DFT results

silicon (space group Fd-3m), O dopant on the Si lattice site at the positive (interstitial) Frank partial, Burgers vector 1/3⟨111⟩, line along ⟨110⟩, fault plane (111), core structure: 5/7 ring, with every atom fourfold, one defect per 15.4 Å of line | r2SCAN | nearest-neighbor distance of O at the dislocation core, charge state 0: 1.71 Å | net atomic charge of O at the dislocation core from Löwdin population analysis, charge state 0: -0.76 e | separation between the most favourable binding site and the centre of the dislocation core in charge state 0: 0.9 Å | ΔV/V (Voronoi) of its most favorable site in the clean core (q = 0): -2.9 %
clean, distorted cubic TaN(100) surface, N atom (bonded to 2 C and Hf, and to Ta of the surface; N-C 1.47 to 1.48 Å, N-Hf 2.13 Å, N-surface Ta 2.37 Å) of intact adsorbed Hf(NEtMe)4, coverage 0.65 × 10¹⁴ cm⁻² | RPBE ΔSCF on r2SCAN+rVV10 geometries (remark: its lab check passed, but had no case like this; the thin slab distorts; the surface is metastable, as it has a lower form; the slab is probably too thin, so it may be 0.4 eV off; the hole is probably overscreened in this small cell) | binding energy of the N 1s photoemission line (zero at the Fermi level, calibrated using one measured line): 399.73 eV | N 1s BE shift from the substrate signal: 1.28 eV
SiHMe3 adsorbed on bare monoclinic HfO2(001), coverage 0.95 per nm², intact | RPBE-D3//r2SCAN+rVV10 (remark: not checked against measurements; the surface is metastable, as it has a lower form; at best metastable, as a reacted form is lower in r2SCAN+rVV10) | adsorption energy E_ads (negative = exothermic): -0.81 eV
F-doped amorphous In-Zn-O (one F_O, In:Zn = 1:2), O site originally coordinated by three Zn at 1.92, 1.99 and 2.08 Å and one In at 2.10 Å | r2SCAN (remark: a learned potential made the glass; not checked against measurements; one site in one model; one of its charges may have a lower form; in a larger cell the conduction band may take its electrons) | (+/−) defect level below the bottom of the conduction band: -1.27 eV
CdTe:As (F-43m, N_As = 2.3×10²⁰ cm⁻³, 1.56% of Te sites), periodically arranged neutral impurities, cell dimensions from r2SCAN+rVV10 for the undoped crystal, no spin-orbit interaction | LAK on r2SCAN geometries (remark: not checked against measurements) | height of the valence-band maximum (VBM) above the Fermi energy: 0.074 eV | E_CBM − EF: 1.440 eV
ferroelectric Pca2_1 Hf0.5Zr0.5O2(001) film sandwiched between Mo(110) electrodes under short-circuit conditions, 8 cation planes thick, ordered alloy, bcc Mo strained to fit the film, single domain, polarization counted from cubic fluorite, with Ge in place of all the outermost cations at its top interface | PBEsol on r2SCAN+rVV10 geometries (remark: not checked against measurements; an interface reacted; such voltages were far off in lab checks, mostly with the wrong sign) | built-in potential difference at zero D field (electron SBH, top minus bottom): 0.47 V
clean AlN(10-10) surface, C atom (bonded to F and 2 C, and to Al of the surface) of intact adsorbed hexafluorobutadiene, coverage 1.08 × 10¹⁴ cm⁻² | r2SCAN ΔSCF on r2SCAN+rVV10 geometries (remark: not checked against measurements; at best metastable, as a reacted form is lower) | C 1s core-level shift (CLS) vs. C bonded to 2 C and F in gas-phase C4F6: -2.78 eV | initial-state part of the C 1s shift (relative to C bonded to 2 C and F in gaseous C4F6): -1.15 eV | final-state (screening) part of the C 1s shift (relative to C bonded to 2 C and F in gaseous C4F6): -1.63 eV
adlayer of atomic Cu on Al/Cu-terminated θ-CuAl2(101), cell cross-section 1.41 nm^2 | RPBE//rev-vdW-DF2 (remark: not checked against measurements; the surface itself rearranges; lies above a mixture of thinner and denser layers in rev-vdW-DF2) | ΔEf per adsorbate at 4.3 nm^-2 vs. Cu(s), mean: -0.13 eV